DFT results

Within r²SCAN, La2AuGa (P21/m, monoclinic) is found to have a mean atomic volume of 28.1 A^3/atom.